| Crystal | Space group | Case | lab value | Theory | Result |
|---|---|---|---|---|---|
| CuB₂O₄ | Pbam | - | CuB2O4 (I-42d): density = 3.859 g/cm³ (298 K) | r²SCAN+U+rVV10 | crystal density 3.49 g/cc; E<sub>hull</sub> (compound itself excluded from the hull) 152 meV per atom |
| SnGeO | No. 2 | - | - | r²SCAN+rVV10 | crystal density 5.90 g/cc; E<sub>hull</sub> (compound itself excluded from the hull) 99 meV per atom; cohesive energy (E<sub>coh</sub>) 4.34 eV atom⁻¹; density of states at the Fermi level 0.09 per eV per atom |
| Ge<sub>2</sub>WN<sub>4</sub> | No. 194 | no spin | - | DFT (r2SCAN) | crystal density 7.97 g/cc; cohesive energy (E<sub>coh</sub>) 5.34 eV atom⁻¹ |
| CaNi<sub>2</sub>P<sub>4</sub> | No. 70 | - | - | DFT (r2SCAN) | crystal density 4.14 g/cc; E<sub>hull</sub> (compound itself excluded from the hull) 25 meV per atom; cohesive energy (E<sub>coh</sub>) 4.26 eV atom⁻¹; density of states at the Fermi level 0.34 per eV per atom |
| Rh<sub>4</sub>SnV<sub>3</sub>O<sub>16</sub> | No. 25 | - | - | DFT (r2SCAN) | crystal density 6.24 g/cc; E<sub>hull</sub> (compound itself excluded from the hull) 49 meV per atom; cohesive energy (E<sub>coh</sub>) 5.22 eV atom⁻¹; density of states at the Fermi level 0.03 per eV per atom |
| Pd<sub>2</sub>O(SO<sub>4</sub>) | No. 88 | - | - | DFT (r2SCAN) | crystal density 5.61 g/cc; E<sub>hull</sub> (compound itself excluded from the hull) 36 meV per atom; cohesive energy (E<sub>coh</sub>) 4.08 eV atom⁻¹ |
| ZrGaSi<sub>2</sub> | No. 63 | - | - | DFT (r2SCAN) | crystal density 5.15 g/cc; E<sub>hull</sub> (compound itself excluded from the hull) 84 meV per atom; cohesive energy (E<sub>coh</sub>) 4.89 eV atom⁻¹; density of states at the Fermi level 0.25 per eV per atom |
| ordered In<sub>0.25</sub>Al<sub>0.75</sub>N | No. 4 | - | - | DFT (r2SCAN) | crystal density 4.55 g/cc; E<sub>hull</sub> (compound itself excluded from the hull) 16 meV per atom; cohesive energy (E<sub>coh</sub>) 5.27 eV atom⁻¹ |
| Zr<sub>2</sub>PON | No. 58 | - | - | r²SCAN+rVV10 | crystal density 5.62 g/cc; E<sub>hull</sub> (compound itself excluded from the hull) 6 meV per atom; cohesive energy (E<sub>coh</sub>) 6.91 eV atom⁻¹ |
| Ga(HF2)F2 | P21/m | - | - | r²SCAN+rVV10 | crystal density 3.64 g/cc; E<sub>hull</sub> (compound itself excluded from the hull) 48 meV per atom; cohesive energy (E<sub>coh</sub>) 3.96 eV atom⁻¹ |
| W<sub>3</sub>Ni | No. 129 | - | - | DFT (r2SCAN) | crystal density 17.40 g/cc; E<sub>hull</sub> (compound itself excluded from the hull) 69 meV per atom; cohesive energy (E<sub>coh</sub>) 7.09 eV atom⁻¹; density of states at the Fermi level 0.52 per eV per atom |
| Sr<sub>3</sub>RuO<sub>5</sub> | No. 58 | - | - | DFT (r2SCAN) | crystal density 5.63 g/cc; E<sub>hull</sub> (compound itself excluded from the hull) 11 meV per atom; cohesive energy (E<sub>coh</sub>) 5.36 eV atom⁻¹; density of states at the Fermi level 0.26 per eV per atom |
| CaCoCrWSe6 | P1 | - | - | DFT (r2SCAN) | crystal density 6.04 g/cc; E<sub>hull</sub> (compound itself excluded from the hull) 98 meV per atom; cohesive energy (E<sub>coh</sub>) 4.19 eV atom⁻¹; density of states at the Fermi level 0.14 per eV per atom |
| Cr<sub>3</sub>Co<sub>7</sub>Ga<sub>6</sub> | No. 166 | - | - | DFT (r2SCAN) | crystal density 8.73 g/cc; E<sub>hull</sub> (compound itself excluded from the hull) 49 meV per atom; cohesive energy (E<sub>coh</sub>) 3.88 eV atom⁻¹; density of states at the Fermi level 0.48 per eV per atom |
| Al<sub>2</sub>C | No. 14 | - | - | DFT (r2SCAN) | crystal density 2.84 g/cc; E<sub>hull</sub> (compound itself excluded from the hull) 50 meV per atom; cohesive energy (E<sub>coh</sub>) 5.05 eV atom⁻¹; density of states at the Fermi level 0.09 per eV per atom |
| ZnGa<sub>2</sub>O<sub>2</sub> | No. 194 | - | - | DFT (r2SCAN) | crystal density 5.66 g/cc; E<sub>hull</sub> (compound itself excluded from the hull) 360 meV per atom; cohesive energy (E<sub>coh</sub>) 3.62 eV atom⁻¹; density of states at the Fermi level 0.30 per eV per atom |